Calculated properties

Within GW (G0W0 from r2SCAN), C2F3N in P21/c (at 1.5 GPa) is found to have a calculated E_g^dir of 11.95 eV.
Within DFT (r2SCAN), orthorhombic AlIn₄P₄Sb in Imm2 is found to have a calculated E_g^dir of 0.695 eV.